DFT results

Compound; Space group; Method; Result
rhombohedral calcium bismuth bromide (CaBiBr₂); #166; HSE06 with spin-orbit coupling; "SOC-included electronic gap at the HSE06 level 0.61 eV; topological bandgap E_g,topo (HSE06) 0.61 eV"
tetragonal palladous oxide; #131; HSE06 with spin-orbit coupling; "SOC-included electronic gap at the HSE06 level 0.84 eV; E_inv (HSE06, negative for inverted bands) 0.84 eV; topological bandgap E_g,topo (HSE06) 0.00 eV"
rhombohedral calcium bismuth chloride (CaBi₂Cl₂); #166; HSE06 with spin-orbit coupling; "SOC-included electronic gap at the HSE06 level 0.60 eV; topological bandgap E_g,topo (HSE06) 0.60 eV"
tetragonal calcium gold nitride (CaAuN); #131; HSE06 with spin-orbit coupling; "SOC-included electronic gap at the HSE06 level 0.21 eV; E_inv (HSE06, negative for inverted bands) 0.21 eV; topological bandgap E_g,topo (HSE06) 0.00 eV"
KAuPo; Pmma; HSE06 with spin-orbit coupling; "SOC-included electronic gap at the HSE06 level 0.74 eV; E_inv (HSE06, negative for inverted bands) 0.94 eV; topological bandgap E_g,topo (HSE06) 0.00 eV"
hexagonal potassium mercury antimonide (KHgSb); #194; HSE06 with spin-orbit coupling; "SOC-included electronic gap at the HSE06 level 0.25 eV; topological bandgap E_g,topo (HSE06) 0.25 eV"
hexagonal cesium mercury antimonide (CsHgSb); #194; HSE06 with spin-orbit coupling; "SOC-included electronic gap at the HSE06 level 0.36 eV; topological bandgap E_g,topo (HSE06) 0.36 eV"
cubic Ba₃SiS; #221; HSE06 with spin-orbit coupling; "SOC-included electronic gap at the HSE06 level 0.00 eV; topological bandgap E_g,topo (HSE06) 0.00 eV"
CsIO3; Pm-3m; HSE06 with spin-orbit coupling; "SOC-included electronic gap at the HSE06 level 0.00 eV; E_inv (HSE06, negative for inverted bands) -3.63 eV; topological bandgap E_g,topo (HSE06) 0.00 eV"
tetragonal thallium lead telluride (Tl₄PbTe₃); #140; HSE06 with spin-orbit coupling; "SOC-included electronic gap at the HSE06 level 0.10 eV; E_inv (HSE06, negative for inverted bands) 0.88 eV; topological bandgap E_g,topo (HSE06) 0.00 eV"
rhombohedral thallium tin telluride (Tl₂Sn₂Te₃); #166; HSE06 with spin-orbit coupling; "SOC-included electronic gap at the HSE06 level 0.00 eV; E_inv (HSE06, negative for inverted bands) 0.02 eV; topological bandgap E_g,topo (HSE06) 0.00 eV"
rhombohedral Bi₂In₂Te₃Se₂; #166; HSE06 with spin-orbit coupling; "SOC-included electronic gap at the HSE06 level 0.10 eV; E_inv (HSE06, negative for inverted bands) 0.10 eV; topological bandgap E_g,topo (HSE06) 0.00 eV"
tetragonal LaSbTe; #129; HSE06 with spin-orbit coupling; "SOC-included electronic gap at the HSE06 level 0.00 eV; topological bandgap E_g,topo (HSE06) 0.00 eV"
tetragonal Y₄Ge₂C; #139; HSE06 with spin-orbit coupling; SOC-included electronic gap at the HSE06 level 0.00 eV
tetragonal Ba-Mg-Sn compound BaMgSn; #129; HSE06 with spin-orbit coupling; "SOC-included electronic gap at the HSE06 level 0.00 eV; E_inv (HSE06, negative for inverted bands) -0.04 eV; topological bandgap E_g,topo (HSE06) 0.00 eV"
rhombohedral Pb₂SbCl; #166; HSE06 with spin-orbit coupling; "SOC-included electronic gap at the HSE06 level 0.00 eV; topological bandgap E_g,topo (HSE06) 0.00 eV"